We ran LDA (CP2K, on a learned potential's structure) on the ruthenium (10-14) grain boundary in its second configuration with the tight site vacant and found that its specific resistance is 0.6292 fΩ m².

We ran LDA (CP2K, unrelaxed, minimal basis) on the Σ5(310) boundary in a bicrystal of molybdenum and found that its specific resistance is 0.4287 fΩ m².

We ran r2SCAN (our DFT code) on O2 on the cobalt (0001) surface at an oxygen coverage of 3/8 monolayer (oxygen placed away from the pair) and found that its O2 dissociation barrier is 0.00 eV, its O2 dissociative chemisorption energy is -2.92 eV and its initial work function before O2 adsorbs is 6.13 eV.

We ran PET-MAD (a learned potential) on oxygen on a monolayer of Re on Pt(111) at +7.5% strain and found that its O adsorption energy at 1/4 ML coverage is -6.22 eV, its oxygen adsorption energy for the coverage step from 1/4 to 1/2 ML is -5.09 eV, its differential O chemisorption energy (1/2 → 1 ML) is -2.86 eV and its perpendicular O–substrate stretch at θ = 1/4 ML is 391 1/cm.

When Si-site antimony within amorphous Ti0.50(Si,Ge)0.50 contacting Si0.5Ge0.5 (site 11 of wide sample 3, neighbouring atoms: 7 Ti, 3 Si) is calculated with r2SCAN (VASP, relaxed), the segregation energy ΔE_seg vs. bulk is -1.22 eV, the electron Schottky barrier shift ΔφBn is -0.0224 eV and the dopant-induced volume change ΔV is 6.56 Å3.

We ran LDA (SIESTA, unrelaxed, minimal basis) on the Ru grain boundary on (11-21) with its loosely packed Ru atom replaced by S and found that its specific resistance is 0.4129 fΩ m².

We ran r2SCAN (VASP, unrelaxed) on the arsenic interstitial at site 3 (2 Ti and 6 Si neighbours) in an amorphous Ti0.50Si0.50 contact layer on silicon (sample 6) and found that its segregation energy ΔE_seg vs. bulk is 3.19 eV and its electron Schottky barrier shift ΔφBn is -0.0391 eV.

We ran HSE on S hopping along Si⁴⁺-O-Si⁴⁺ in amorphous SiO2, model A (across 28: Si-O-Si 140°) and found that its formation energy with respect to the atom in crystalline silicon is 1.65 eV, its net energy change on hopping is 0.273 eV and its E_mig is 0.804 eV.

We ran r2SCAN (CP2K, on a learned potential's structure, spin orbit: False) on the interfacial Ge hop in Si(110)/SiO2 (strain +3.0%, model D, entry 20, path Si1+ → Si1+ → O, Si-Si = 2.33 Å, Si-O-Si = 130 deg) and found that its net energy change on hopping is -0.038 eV and its E_mig is 0.221 eV.

We ran kinetic Monte Carlo on the mean of r2SCAN and BEEF-vdW on oxygen on a monolayer of Pd on Ru(0001), after 30 L of O2 at 400 K and found that its coverage of adsorbed oxygen is 0.00 ML.

When the O/Al(111) system at an applied strain of -4% is calculated with the mean of r2SCAN and BEEF-vdW, the O adsorption energy at 1/4 ML coverage is -4.41 eV, the oxygen adsorption energy for the coverage step from 1/4 to 1/2 ML is -4.41 eV, the differential O chemisorption energy (1/2 → 1 ML) is -4.70 eV, the change in surface work function upon adsorption of 1/4 ML is 0.13 eV, the perpendicular O–substrate stretch at θ = 1/4 ML is 433 1/cm and the energy of interchanging the first and second layers of the O-covered surface is 0.00 eV per atom.

When the O/Ir(111) system at an applied strain of +1.5% is calculated with r2SCAN (VASP, four layers), the O adsorption energy at 1/4 ML coverage is -1.82 eV, the change in surface work function upon adsorption of 1/4 ML is 0.11 eV and the perpendicular O–substrate stretch at θ = 1/4 ML is 486 1/cm.

We ran r2SCAN (VASP, four layers) on oxygen adsorbed on a single atomic layer of cobalt on rhenium (0001) subjected to -3% strain and found that its O adsorption energy at 1/4 ML coverage is -3.06 eV, its oxygen adsorption energy for the coverage step from 1/4 to 1/2 ML is -2.46 eV and its differential O chemisorption energy (1/2 → 1 ML) is -1.49 eV.

When O2 on bare Pt_ML/Ru(0001) is calculated with r2SCAN (our DFT code), the O2 dissociation barrier is 0.63 eV, the O2 dissociative chemisorption energy is -0.854 eV and the initial work function before O2 adsorbs is 5.47 eV.

We ran a tunnelling model on HSE06 with spin–orbit coupling on wide sample 7 of the S-doped a-Ti0.50(Si,Ge)0.50/Si0.5Ge0.5 junction (dopant in place of Ge at film site 15, 5 Ti + 1 Ge coordination) and found that its decimal logarithm of the specific contact resistivity in ohm cm² is -8.46.

When P in a void of the film (site 2, with 1 Ti and 4 Si as neighbours) at a contact of amorphous Ti0.50Si0.50 on Si, sample 1 is calculated with r2SCAN (VASP, relaxed), the segregation energy ΔE_seg vs. bulk is -0.538 eV, the electron Schottky barrier shift ΔφBn is 0.116 eV and the dopant-induced volume change ΔV is 9.98 Å3.

We ran PET-MAD (a learned potential) on O adsorbed on a Pt/Cu/Pt(111) sandwich structure strained by -3% and found that its O adsorption energy at 1/4 ML coverage is -1.56 eV, its oxygen adsorption energy for the coverage step from 1/4 to 1/2 ML is -0.738 eV, its differential O chemisorption energy (1/2 → 1 ML) is 0.397 eV and its perpendicular O–substrate stretch at θ = 1/4 ML is 479 1/cm.

When In for Si in plane 3 (site 3, with 4 Si as neighbours) at a contact of amorphous Ti0.50Si0.50 on Si, sample 7 is calculated with r2SCAN (VASP, relaxed), the segregation energy ΔE_seg vs. bulk is -1.10 eV, the electron Schottky barrier shift ΔφBn is 0.316 eV and the dopant-induced volume change ΔV is 4.38 Å3.

When the O/Pb(111) system at an applied strain of +8% is calculated with r2SCAN (VASP, free layers: 2, layers: 4, spin orbit: False), the O adsorption energy at 1/4 ML coverage is -1.93 eV, the change in surface work function upon adsorption of 1/4 ML is 0.035 eV and the perpendicular O–substrate stretch at θ = 1/4 ML is 242 1/cm.

We ran PET-MAD (a learned potential) on O adsorbed on an Al/Hf/Al(111) sandwich structure strained by +8% and found that its O adsorption energy at 1/4 ML coverage is -5.64 eV, its oxygen adsorption energy for the coverage step from 1/4 to 1/2 ML is -5.77 eV, its differential O chemisorption energy (1/2 → 1 ML) is -6.28 eV and its perpendicular O–substrate stretch at θ = 1/4 ML is 270 1/cm.

We ran r²SCAN on substitutional Ga on Si site 3 (4 Ti and 2 Si neighbors) in layer 1 of the a-Ti0.50Si0.50/Si interface (sample 6) and found that its dopant-induced volume change ΔV is 4.47 Å3, its energy change remaining after removal of the dopant is 0.00050 eV and its magnitude of the volume change remaining once the dopant is removed is 0.18 Å3.

When a Σ13(510) grain boundary in Cu with C in hole 2 is calculated with LDA (SIESTA, unrelaxed, basis: double-ζ polarised), the specific resistance is 0.4418 fΩ m².

When the S-doped Mo Σ5(310) GB (tight-site substitution, 3× cell) is calculated with PET-MAD (a learned potential), the segregation energy normalised per defect is -0.51 eV and the excess volume ΔV/A is 0.505 Å.

We ran PET-MAD (a learned potential) on the O migration path Ge(on Si0)-Si2+-CH2(on O) (SiO2/Si(001) interface, model A, entry #10, Si-Si = 2.37 Å, Si-O-Si = 138 deg) and found that its net energy change on hopping is 1.02 eV and its E_mig is 3.69 eV.

We ran BEEF-vdW (VASP) on O on Hf(0001) and found that its O adsorption energy at 1/4 ML coverage is -5.89 eV, its oxygen adsorption energy for the coverage step from 1/4 to 1/2 ML is -5.76 eV, its differential O chemisorption energy (1/2 → 1 ML) is -5.24 eV, its change in surface work function upon adsorption of 1/4 ML is -0.13 eV and its perpendicular O–substrate stretch at θ = 1/4 ML is 429 1/cm.

When the C atom migrating along the Si⁰–Si³⁺–NH linkage (NH-for-O substitution) at the interface between (001)-oriented silicon and SiO2 (entry 1 of model A, Si–Si distance 2.39 Å, Si–O–Si angle 118°) is calculated with PET-MAD (a learned potential), the net energy change on hopping is 1.95 eV and the E_mig is 2.77 eV.

When a Ru (20-21) grain boundary with interstitial S at site 1 and substitutional O at the loose site is calculated with PET-MAD (a learned potential), the segregation energy normalised per defect is -1.14 eV, the grain boundary energy is -0.696 J/m^2 and the excess volume ΔV/A is 0.987 Å.

When the elementary diffusion step of Ge across the O–Zn–O unit, with Si(IV) replaced by Zn, at the SiO2-on-Si(111) boundary (structural model A, around site 8, 131° and 117° Si–O–Si bridges) is calculated with HSE, the formation energy with respect to the atom in crystalline silicon is -2.04 eV and the E_mig is 0.4 eV.

When oxygen on Re(0001) at +1.5% strain is calculated with BEEF-vdW (Quantum ESPRESSO, free layers: 2, layers: 6), the O adsorption energy at 1/4 ML coverage is -3.75 eV, the oxygen adsorption energy for the coverage step from 1/4 to 1/2 ML is -3.62 eV, the change in surface work function upon adsorption of 1/4 ML is 0.17 eV and the perpendicular O–substrate stretch at θ = 1/4 ML is 503 1/cm.

When O/W(110) (10 L O2 at 300 K) is calculated with kinetic Monte Carlo on BEEF-vdW (VASP), the coverage of adsorbed oxygen is 0.81 ML.

When the amorphous Ni0.50Si0.50 contact to Si with P substituted for Si at film site 4 (neighbours: 6 Ni, sample 2) is calculated with r²SCAN, the dopant-induced volume change ΔV is 0.920 Å3, the energy change remaining after removal of the dopant is 0.00081 eV and the magnitude of the volume change remaining once the dopant is removed is 0.47 Å3.

We ran r2SCAN (VASP, relaxed) on the C_Ge defect at film site 1 of Ge/a-Ni0.50Ge0.50 interface sample 3 (coordination environment: 3 Ni, 2 Ge) and found that its segregation energy ΔE_seg vs. bulk is -0.0155 eV, its electron Schottky barrier shift ΔφBn is 0.064 eV and its dopant-induced volume change ΔV is -10.6 Å3.